First-principles data

## (10-14) Mo13Nb3 surface in R-3m
DFT (r2SCAN) results
surface energy per unit area: 3.1 J m⁻²

## (11-1) Nb2Sn2O7 surface in C2/m
DFT (r2SCAN) results
surface energy per unit area: 0.3 J m⁻²

## (10-1) ordered Hf0.875Zr0.125O2 surface in P1
DFT (r2SCAN) results
surface energy per unit area: 1.4 J m⁻²

## (031) Ga5CoSc3 surface in Amm2
DFT (r2SCAN) results
surface energy per unit area: 1.5 J m⁻²

## (211) Be5Fe surface in F-43m
DFT (r2SCAN) results
surface energy per unit area: 2.2 J m⁻²

## (31-1) Zr2Hf2N3 surface in C2/m
DFT (r2SCAN) results
surface energy per unit area: 1.6 J m⁻²

## TaMn in Pm-3m, (211) surface, no spin
DFT (r2SCAN) results
surface energy per unit area: 3.6 J m⁻²

## (221) Ir3Pa surface in Pm-3m
DFT (r2SCAN) results
surface energy per unit area: 2.5 J m⁻²

## (101) Hf5Sc5Ge6 surface in Amm2
DFT (r2SCAN) results
surface energy per unit area: 1.6 J m⁻²

## (101) Mn2Ag3Ba4O4S4 surface in Ibam
DFT (r2SCAN) results
surface energy per unit area: 0.6 J m⁻²

## (011) ZnCu2SiTeSe3 surface in P1
DFT (r2SCAN) results
surface energy per unit area: 0.4 J m⁻²

## (101) MoTiB surface in Cmcm
DFT (r2SCAN) results
surface energy per unit area: 2.9 J m⁻²

## SrRh6As4 in P-6m2, (11-21) surface
DFT (r2SCAN) results
surface energy per unit area: 1.3 J m⁻²

## (100) Ho7S8 surface in Fm-3m
DFT (r2SCAN) results
surface energy per unit area: 0.7 J m⁻²

## (101) GaPrTe2 surface in Cmcm
r²SCAN+rVV10 results
surface energy per unit area: 0.6 J m⁻²

## ScPtSi in Pnma, (201) surface
DFT (r2SCAN) results
surface energy per unit area: 1.7 J m⁻²

## (100) double perovskite La2LiSbO6 surface
DFT (r2SCAN) results
surface energy per unit area: 1.1 J m⁻²

## Cu2ZnSiTe2S2 in C2, (101) surface
DFT (r2SCAN) results
surface energy per unit area: 0.4 J m⁻²

## (11-21) Mn2TlCl6 surface in P-31m
r²SCAN+U+rVV10 results
remark: may be polar
surface energy per unit area: 0.3 J m⁻²

## (321) Au4MgSc3 surface in Im-3m
r²SCAN+rVV10 results
surface energy per unit area: 1.5 J m⁻²

## (11-2) Hg2Tl5Te5 surface in C2/m
r²SCAN+rVV10 results
surface energy per unit area: 0.4 J m⁻²

## SmPd2Ge in Pnma, (201) surface
DFT (r2SCAN) results
surface energy per unit area: 1.2 J m⁻²

## (102) chalcopyrite copper indium diselenide surface
DFT (r2SCAN) results
surface energy per unit area: 0.5 J m⁻²

## (211) Sn2Ga3Ca3O12 surface in Ia-3d
DFT (r2SCAN) results
surface energy per unit area: 1.3 J m⁻²

## (010) Ru7Ba2O18 surface in P-1
DFT (r2SCAN) results
surface energy per unit area: 1.0 J m⁻²

## MnO2 in I4/m, (310) surface
r²SCAN+U results
surface energy per unit area: 1.1 J m⁻²

## (310) TiHf2O6 surface in Pbcn
DFT (r2SCAN) results
surface energy per unit area: 1.5 J m⁻²

## (11-20) Au7Ag6 surface in R-3m
DFT (r2SCAN) results
surface energy per unit area: 0.9 J m⁻²

## MgCd4Se5 in P3m1, (10-10) surface
DFT (r2SCAN) results
surface energy per unit area: 0.4 J m⁻²

## (011) AlScCaSiO6 surface in P21/c
DFT (r2SCAN) results
surface energy per unit area: 1.1 J m⁻²

## ScHf3Si4 in Pm, (011) surface
DFT (r2SCAN) results
surface energy per unit area: 1.8 J m⁻²

## (010) K2SiAs2 surface in Ibam
r²SCAN+rVV10 results
surface energy per unit area: 0.3 J m⁻²